Computed values

Task: estimate the harmonic transition-state theory on RPBE//rev-vdW-DF2 result for CH<sub>3</sub>CH(CH<sub>3</sub>)OH* dissociation into CH<sub>3</sub>C(CH<sub>3</sub>)OH* + H* on the Ir(111) surface at an acac coverage of 3.1 nm⁻² (1.61 nm² cell, acac: acetylacetonate) (remark: the layer has a lower arrangement that the search missed; the layer rearranges into a higher form than its reference, and a lower one may exist; the search may have missed a lower arrangement of the layer; a lower path, on which other bonds change too, may exist; the barrier may be too low, as DFT didn't follow the whole path; may be too fast, as any rise to the separated fragments isn't counted).
Answer: log10 of the reaction probability per collision from the gas (300 °C, if the layer doesn't block it) -32.7

Task: estimate the harmonic transition-state theory on optB88-vdW//rev-vdW-DF2 result for the reaction H<sub>2</sub>* → 2 H* on Rh(211) precovered with 2.2 hfac per nm² (1.78 nm² cell, hfac: hexafluoroacetylacetonate) (remark: the same calculation in rev-vdW-DF2 missed its lab check on clean surfaces' barriers; the search may have missed a lower arrangement of the layer; any barrier to entering the layer is left out).
Answer: log10 of the reaction probability per collision from the gas (300 °C, if the layer doesn't block it) -0.2

Q: What does harmonic transition-state theory on optB88-vdW//rev-vdW-DF2 give for Ru(acac)2(CO)<sub>2</sub>* → Ru(CH<sub>3</sub>C(O)CHC(CH<sub>2</sub>)O)(acac)(CO)<sub>2</sub>* + H* on Ru(0001) with 5.7 CO nm⁻² preadsorbed (1.59 nm² cell, acac: acetylacetonate) (remark: the same calculation in rev-vdW-DF2 missed its lab check on clean surfaces' barriers; any barrier to entering the layer is left out; may be too fast, as any rise to the separated fragments isn't counted)?
A: The log10 of the reaction probability per collision from the gas (300 °C, if the layer doesn't block it) is 0.0.

Q: What does harmonic transition-state theory on rev-vdW-DF2 give for the reaction IrF6* → IrF5* + F* on Al/Ir-terminated IrAl(110) precovered with 3.9 Al per nm² (1.02 nm² cell) (remark: this method missed its lab check on clean surfaces' barriers; only an estimate, as no saddle converged; may be too fast, as any rise to the separated fragments isn't counted)?
A: The log10 of the reaction probability per collision from the gas (300 °C) is 0.0.